First-principles data

InGa2SbAs2 (space group P3m1, #156), H_i×, cell size N_atoms = 24 by r2SCAN+rVV10 → DOS within ~0.4 eV of E_F 0.113 states/eV per atom
TaWS2Se2 (space group P3m1, #156), As_S (next to 3 W), doped with 25% arsenic and biaxially strained by -2.4% in the (0001) plane by r2SCAN meta-GGA (remark: doubtful) → DOS within ~0.4 eV of E_F 0.530 states/eV per atom
NbSiC2 (space group R3m) by r2SCAN meta-GGA → DOS within ~0.4 eV of E_F 0.383 states/eV per atom
Ta2W2Mo (space group I4mm, #107), Nb_Ta (next to 4 Mo, 5 Ta and 5 W), doped with 10% niobium and biaxially strained by +3% in the (001) plane by r2SCAN meta-GGA → DOS within ~0.4 eV of E_F 0.568 states/eV per atom
ReW3S6Se2 (space group P3m1, #156) by DFT (PBE) (remark: doubtful: the average over energy may be far from the value at the Fermi level itself, and can even change the other way) → DOS within ~0.4 eV of E_F 0.248 states/eV per atom
PtTe (space group R-3m) by DFT (PBE) → DOS within ~0.4 eV of E_F 0.445 states/eV per atom
rutile rhodium dioxide by optB88-vdW → DOS within ~0.4 eV of E_F 0.577 states/eV per atom
ScAuGe (space group P63mc), neutral Au vacancy, 36-atom cell by DFT (PBE) → DOS within ~0.4 eV of E_F 0.238 states/eV per atom
CuZnO2 (space group P3m1, #156), V_O× (next to 1 Cu and 3 Zn), cell size N_atoms = 36 by DFT (PBEsol) → DOS within ~0.4 eV of E_F 0.528 states/eV per atom
Ru2CoNi3Al6 (space group Cmmm, #65), Al_Ni× (8-fold site), cell size N_atoms = 36 by r2SCAN meta-GGA → DOS within ~0.4 eV of E_F 0.409 states/eV per atom
HfMoN2 (space group P-6m2, #187) by DFT (PBE) → DOS within ~0.4 eV of E_F 0.533 states/eV per atom
CSi3 (space group P3m1) by DFT (PBE) → DOS within ~0.4 eV of E_F 0.153 states/eV per atom